Calculated properties

At the HSE06@PBE level, a (100) film of Ga2Al2P3Cl3 (about 10 Å thick (on the ordered crystal's own axes), with Sb for the outermost P) shows a calculated E_g of 1.96 eV. At the DFT (PBE) level, rutile VO2(001) (7.1 Å thick layer) shows a net spin moment of 0.20 μ_B/atom.